According to DFT (LDA), CoNiAl₂ (P4/mmm) (remark: doubtful: it includes the strain energy of another functional's geometry) has an energy of mixing from NiAl and CoAl in the Pm-3m structure of 21.12 meV/atom.